First-principles data

Sr2BN2F in Pnma, electron transport by HSE06 + SOC => highest power factor over relaxation time (900 K) 26 ×10¹⁰ W/(m K² s)
Ni5SbP in P4/mmm by r²SCAN => colour CIELAB (C*) 6